DFT results

| compound | symmetry | theory | result |
|---|---|---|---|
| Y-Zn-Bi compound Y$_{6}$ZnBi$_{2}$ | P$\bar{6}$2m | r2SCAN+rVV10 | free-carrier plasma frequency 1.77 eV; root-mean-square Fermi velocity 3.07 ×10⁵ m/s; product of electrical resistivity ρ and carrier mean free path λ 51.2 ×10⁻¹⁶ Ω m²; smallest principal plasma frequency 1.22 eV; largest principal plasma frequency 2.53 eV; ρ × λ (best axis) 25.0 ×10⁻¹⁶ Ω m² |
| Sr2H2Po | I4/mmm | r2SCAN | V$_{zz}$(Sr) 2.69 ×10²¹ V/m²; EFG asymmetry parameter η at the Sr site 0.00; Sr quadrupolar coupling magnitude 19.8 MHz; highest NQR transition frequency for Sr 3.31 MHz; V$_{zz}$(H) -0.052 ×10²¹ V/m²; EFG asymmetry parameter η at the H site 0.00 |
| PHSeS | P1 | r2SCAN+rVV10 | minimum H–S interatomic distance 1.35 Å; minimum P–S interatomic distance 2.11 Å; minimum P–Se interatomic distance 2.32 Å |
| CsAgSe (cesium silver selenide) | Cmcm | r2SCAN + spin-orbit coupling | E$_{g}$ (r2SCAN+SOC) 2.15 eV |
| Y$_{4}$NiGe$_{8}$ (yttrium nickel germanide) | Pmm2 | r2SCAN | bulk modulus 84 GPa |
| Ti-Rh-Cu compound Ti$_{5}$Rh$_{6}$Cu | Immm | r2SCAN | number of electrons in occupied 3d states per Ti atom 2.7; normalized first moment of the occupied Ti 3d projected density of states about E$_{F}$ -2.94 eV; number of electrons in occupied 4d states per Rh atom 8.3; normalized first moment of the occupied Rh 4d projected density of states about E$_{F}$ -3.46 eV; number of electrons in occupied 3d states per Cu atom 9.7; normalized first moment of the occupied Cu 3d projected density of states about E$_{F}$ -3.00 eV |
| Ca4Ag2Au | R-3m | r2SCAN | enthalpy of formation -0.37 eV/atom |
| Cu$_{3}$Se$_{2}$ (copper selenide) | P$\bar{4}$2$_{1}$m | r2SCAN | bulk modulus 83 GPa |
| Fe-Pt-Cu compound Fe$_{4}$Pt$_{5}$Cu | P4/mmm | r2SCAN | average QTAIM charge of Fe 0.80 e; average QTAIM charge of Pt -0.71 e; average QTAIM charge of Cu 0.36 e |
| C18H17BrOTi | P-1 | r2SCAN+rVV10 | hull distance 202 meV/atom; cohesive energy per atom 5.08 eV/atom; density ρ 1.69 g/cm^3 |
| Mg-Ag-Au compound Mg$_{8}$AgAu$_{2}$ | Immm | r2SCAN | minimum Mg–Au interatomic distance 2.81 Å; first-neighbor distance r(Mg–Mg) 2.89 Å; minimum Mg–Ag interatomic distance 2.92 Å |
| Ca$_{2}$LuSbO$_{6}$ | R$\bar{3}$ | HSE06 | calculated band gap E$_{g}$ 5.59 eV |